First-principles data

* Hf₅Ge₃ [P6₃/mcm], r²SCAN geometry: HSE06 ballistic conductance per area (across the (0001) plane) 0.375 ×10¹⁵ S/m², ballistic conductance per area (across the (10-10) plane) 0.250 ×10¹⁵ S/m², ballistic conductance per area (across the (11-20) plane) 0.249 ×10¹⁵ S/m², ballistic conductance per area (across the (10-11) plane) 0.350 ×10¹⁵ S/m²
* LaRu₂Ge₂ [I4/mmm], r²SCAN geometry: PBEsol ballistic conductance per area (across the (001) plane) 0.614 ×10¹⁵ S/m², ballistic conductance per area (across the (100) plane) 0.324 ×10¹⁵ S/m², ballistic conductance per area (across the (110) plane) 0.350 ×10¹⁵ S/m², ballistic conductance per area (across the (101) plane) 0.390 ×10¹⁵ S/m², ballistic conductance per area (across the (111) plane) 0.360 ×10¹⁵ S/m²